DFT results

amorphous InGaZnO₄ quenched at 270 K/ps, O atom (bonded to 2 Ga and 1 Zn; 2.80 Å from the defect) at an O vacancy holding one H (charge -1; as H on metal; the missing O was bonded to 2 In and 2 Zn; nearest metals Zn at 1.7 Å, Zn at 1.9 Å, In at 2.7 Å, In at 2.7 Å and Ga at 3.2 Å)
functional: LAK on r2SCAN geometries
remark: such values missed their lab check; a learned potential made the glass; metals trap two of the electrons, and in HSE06 such forms are almost never as stable as charge +1; includes a lasting rearrangement of the glass
oxygen-17 quadrupolar coupling C_Q: 4.42 MHz